compound & space group & case & method & energy relative to the unstrained cell [meV/atom] & shear stress [GPa] \\
\hline
SiSn & P4$_{1}$22 & under +3.6% shear between [100] and [001] & DFT (PBEsol) & 4.014 & 1.399 \\